Simulation summary

At the PBEsol on HSE06 geometries level, O_i in bixbyite In2O3 (charge +1, spin 1/2, about C1 symmetry, nucleus: In with 5 O at 2.07 to 2.20 Å, 2.92 Å from the atom with the most spin) shows a quadrupole coupling eQVzz/h of ¹¹⁵In of -129 MHz and a net spin on the atom (in its Voronoi cell) of 0.003 electrons. According to r2SCAN meta-GGA, an O atom (bonded to 4 Zn; 3.21 Å from the defect) at an O vacancy (charge 0; the missing O was bonded to 1 In, 1 Ga and 1 Zn; nearest metals Ga at 1.7 Å, Zn at 1.8 Å, In at 2.4 Å, Zn at 3.2 Å and In at 3.4 Å) in InGaZnO4 (amorphous) (remark: not checked against measurements; a learned potential made the glass; with the core hole its sign may differ) has an initial-state O 1s binding-energy shift (relative to its element's mean in the defect-free film) of -0.25 eV and an initial-state O 1s binding-energy shift (relative to the same atom without the defect) of -0.05 eV. At the DD-r²SCAN level, P_O in alpha-quartz SiO2 (total magnetic moment 1 μB for q = +2 and 2 μB for q = +1, metastable configuration at q = +1) (remark: it has rearranged away from the named sites) shows a mass-weighted displacement ΔQ between the charge states (+2/+1) of 9.29 amu^½ Å and a largest displacement of an atom between the charge states (+2/+1) of 0.76 Å. According to r²SCAN+rVV10, SiCl2 adsorbed on β-Si3N4(0001) with 6.0 NH2 and 6.0 NH per nm² (coverage 0.67 per nm², intact) (remark: at best metastable, as a reacted form is lower in r2SCAN+rVV10) has a net Bader charge on the adsorbate of -0.03 e and a vacuum level shift on adsorption of 1.27 eV. At the r²SCAN+rVV10 level, (2,4-dimethylpentadienyl)(ethylcyclopentadienyl)ruthenium adsorbed on a full inhibitor layer of acetic acid (bound by AcOH → C2H3O2* + ½ H2; 7.6 per nm²), less one molecule per cell, on bare Ru(0001) surface (1.57 nm² supercell) shows a shortest distance from the molecule's C to an inhibitor's H of 2.48 Å, a height of the precursor's Ru above the undisturbed layer's top heavy atom of 3.2 Å and a net Bader charge of the adsorbed molecule of 0.02 e. At the RPBE ΔSCF on r²SCAN+rVV10 geometries level, a surface Cu atom (bonded to H and 9 Cu; level with the adsorbate-free surface's top heavy atom; one of 3 alike) beside reacted SiH3Cl (split into ClH2Si (on Cu) and H (on Cu)) on pristine Cu(111) (θ = 1.14 nm⁻²) (remark: its lab check passed, but had no case like this; other products may be lower) shows a core-level Cu 2p3/2 binding energy (from the Fermi level, calibrated to one measured line) of 932.75 eV and a core-level Cu 2p3/2 binding-energy shift (relative to the substrate's own line) of -0.06 eV. At the PBEsol on HSE06 geometries level, a vacancy of Hf next to a vacancy of O in monoclinic HfO2 (P21/c) (charge -3, spin 1/2, on the O site with 3 Hf at a mean 2.08 Å, about C1 symmetry, nucleus: O with 4 Hf at 2.10 to 2.27 Å, 2.1 Å from the atom with the most spin) (remark: the sign means little, as η is near 1) shows a quadrupole coupling eQVzz/h of ¹⁷O of -0.85 MHz. According to rev-vdW-DF2//r²SCAN+rVV10, MoCl5 adsorbed on bare monoclinic ZrO2(-111) (coverage 0.75 per nm², intact) (remark: not checked against measurements; at best metastable, as a reacted form is lower in r2SCAN+rVV10) has an adsorption energy (negative if bound) of -3.02 eV. At the PBEsol ΔSCF on r²SCAN+rVV10 geometries level, a Mo atom (bonded to 6 F, and to O of the surface) of intact adsorbed MoF6 on Ir(111)-(2×2)-O (θ = 1/4, fcc sites) (θ = 0.98 nm⁻²) (remark: its lab check passed, but had no case like this; partly dissociated, with a bond stretched by over 18%; its calibration, in a metal, may not carry over; a bond of the surface opens; less sure for a transition metal in a compound) shows a core-level Mo 3d5/2 binding energy (from the Fermi level, calibrated to one measured line) of 231.38 eV. At the r2SCAN meta-GGA level, an O atom (bonded to 1 Ga and 2 Zn; 3.50 Å from the defect) at an O vacancy (charge +2; the missing O was bonded to 1 Ga and 3 Zn; nearest metals Ga at 2.1 Å, Zn at 2.2 Å, Zn at 2.2 Å, Zn at 2.2 Å and Ga at 3.0 Å) in a-GaZnO (Ga:Zn = 1:1) (remark: not checked against measurements; a learned potential made the glass; includes a lasting rearrangement of the glass; without the cell's charged background, about 0.2 eV higher per unit of positive charge; with the core hole its sign may differ) shows an initial-state O 1s binding-energy shift (relative to its element's mean in the defect-free film) of -0.03 eV and an initial-state O 1s binding-energy shift (relative to the same atom without the defect) of 0.32 eV. According to r²SCAN+rVV10, the removal of one surface atom as SiF(g) on H-terminated Si(110) (one H per top Si atom) with 9.6 H per nm² replaced by F (1.25 nm² surface cell) (remark: not checked against measurements; an upper bound) has a removal energy (at the easiest site found, with any ligands taken from the surface) of 5.37 eV. At the r²SCAN+rVV10//rev-vdW-DF2 level, the reaction MoH2Cp2* → MoHCp2* + H* on Mo(110) precovered with 4.6 H per nm² (surface cell area 1.75 nm²) (remark: the same calculation in rev-vdW-DF2 missed its lab check on clean surfaces' barriers; the clean surface's value is doubtful) shows an energy of the transition state less that on the clean surface, both relative to the gas of 0.03 eV.